Calculations on C6H5NH2 adsorbed on bare Cu(100) (coverage 0.99 per nm², intact) with vdW-DF2 yield a shortest bond from adsorbate N to surface Cu of 2.31 Å.